First-principles data

Q: What does r2SCAN+rVV10//rev-vdW-DF2 give for H2 adsorbed on Si-terminated PtSi(011) (axes b < a < c) precovered with 5.1 CH3 per nm² (cell cross-section 1.58 nm^2) (remark: the same calculation in rev-vdW-DF2 missed its lab check on clean surfaces; an adsorbed state may be short-lived)?
A: The change in adsorption energy relative to the clean surface (positive = weaker binding) is 0.01 eV.

Task: estimate the r2SCAN+rVV10//rev-vdW-DF2 result for the reaction MoCp2Cl2* → Mo(cyclo[CCHCHCHCH])CpCl2* + H* on Mo(110) precovered with 14.3 Al per nm² (cell cross-section 1.75 nm^2) (remark: the same calculation in rev-vdW-DF2 missed its lab check on clean surfaces' barriers; it binds differently on the clean surface).
Answer: E_TS(covered) − E_TS(clean), both relative to the gas phase 1.60 eV

Q: What does rev-vdW-DF2//r2SCAN+rVV10 give for the reaction Pd* + 2 Cl* + DME(g) → Pd vacancy + PdCl2(DME)(g) (DME = 1,2-dimethoxyethane) at a top Pd atom (originally bonded to 4 Cl) on (110) face of alpha-PdCl2 (1.55 nm^2 surface supercell) (remark: not checked against measurements)?
A: The overall reaction energy per removed atom is 2.80 eV.

Q: What does LAK on r2SCAN geometries give for an O atom (bonded to 1 In and 3 Zn; 3.68 Å from the defect) at interstitial H (charge -1; as a hydroxyl; nearest metals Zn at 2.2 Å, Zn at 2.4 Å, Zn at 2.5 Å, In at 2.7 Å and In at 2.7 Å) in non-crystalline In-Zn oxide of metal composition In:Zn = 1:2 (remark: such values missed their lab check; a learned potential made the glass; metals trap two of the electrons, and in HSE06 such forms are almost never as stable as charge +1; includes a lasting rearrangement of the glass)?
A: The ¹⁷O QCC (C_Q) is -3.35 MHz.

Q: What does HSE06 ΔSCF give for an O atom (bonded to 3 Al at 1.77 to 1.85 Å; 2.7 Å from the defect's centre; 2.4 Å into the amorphous Al2O3 from the interface) at an O vacancy (charge -1; spin moment 1 μB; at the interface) in a stack of interface model of orthorhombic Hf0.5Zr0.5O2(100) on a-Al2O3 (remark: atoms' shifts narrowly missed their lab check; one small model of the interface; the alloy is an ordered stand-in; the mean of any spin-split line; includes this model's interface dipole)?
A: The O 1s core-level binding energy shift, referenced to the mean line inside orthorhombic Hf0.5Zr0.5O2 without the defect is 0.15 eV.

Q: What does DFT-r2SCAN give for a regular Hf atom (as a self-trapping site) near the interface of amorphous HfO2 on amorphous InGaZn4O7 (distance to interface 1 = 0.6 Å, in a-HfO2, O coordination number 5) (remark: one site in one model; shallow levels aren't counted)?
A: The stable charge state across the a-InGaZn4O7 band gap is 0.00 e.

Task: estimate the r2SCAN with half a core hole result for an O atom (neighbours Ga at 1.87 Å (which has 4 O), Zn at 1.91 Å (3 O), Zn at 2.07 Å (4 O), Zn at 2.10 Å (4 O); 2.84 Å from the defect) at an O vacancy (charge +2; the missing O was bonded to 4 Zn; nearest metals Zn at 1.9 Å, Zn at 2.4 Å, Zn at 2.7 Å, Zn at 2.8 Å and Ga at 3.1 Å) in non-crystalline Ga-Zn oxide of metal composition Ga:Zn = 1:5 (1 eV smearing, energy calibration from the experimental ZnO peak position) (remark: such values missed their lab check; a learned potential made the glass; includes a lasting rearrangement of the glass).
Answer: rising-edge energy at 0.25 Mb in the O K-edge absorption spectrum 531.73 eV, intensity-weighted mean energy of the O K-edge absorption (528–548 eV) 538.97 eV and O K-edge absorption peak energy (single peak) 537.4 eV

Q: What does rev-vdW-DF2//r2SCAN+rVV10 give for the etch step *GaCl + HCl(g) → *GaCl-Cl + H (on 1 Sb) (HCl splitting its H-Cl bond; once the site has reacted with 1 HCl) on (110) face of GaSb with no preadsorbed species (supercell cross-section 1.58 nm²) (remark: not checked against measurements; a higher saddle may lie on the way; other bonds change too; the product isn't quite the equation's; the saddle covers only a later part of the step; the saddle covers only part of the step)?
A: The energy barrier for the reverse reaction is 0.55 eV.